Simulation summary

AgAlCl3Br (P1), using the AgGaCl3Br cell parameters
functional: r2SCAN meta-GGA
lowest zone-center optical phonon frequency (negative if imaginary): 26.61 cm^-1
⟨ε∞⟩: 2.719
direction-averaged n(0): 1.649

In6GaP2As5 (R3m)
functional: r2SCAN meta-GGA
lowest zone-center optical phonon frequency (negative if imaginary): 27.27 cm^-1
isotropic average of the lattice thermal conductivity tensor at room temperature: 16.07 W/(m K)
κL perpendicular to c at room temperature: 16.84 W/(m K)
lattice contribution to the c-axis thermal conductivity at room temperature: 14.53 W/(m K)
average lattice thermal conductivity of the isotopically pure crystal at room temperature: 16.11 W/(m K)

MgIn2SnN4 (I-42m), using the MgGa2SnN4 cell parameters
functional: HSE12s
lowest zone-center optical phonon frequency (negative if imaginary): 137.5 cm^-1

SrSnS3 (R-3c), using the BaSnS3 cell parameters
functional: HSE06 hybrid DFT
lowest zone-center optical phonon frequency (negative if imaginary): -85.09 cm^-1

tetradymite-type Sb2SeTe2, under 4 GPa
functional: DFT-LDA
lowest zone-center optical phonon frequency (negative if imaginary): 59.59 cm^-1

Cu2GeS2Te (Imm2), +2% strain along [010], no Poisson relaxation
functional: r2SCAN meta-GGA
lowest zone-center optical phonon frequency (negative if imaginary): 66.67 cm^-1

LuZr4 (I4/m)
functional: HSEsol
lowest zone-center optical phonon frequency (negative if imaginary): 87.55 cm^-1

MgWRh2 (P4/mmm), ε_biax = +4.5% in the (100) plane
functional: HSE06 hybrid DFT
lowest zone-center optical phonon frequency (negative if imaginary): 109.6 cm^-1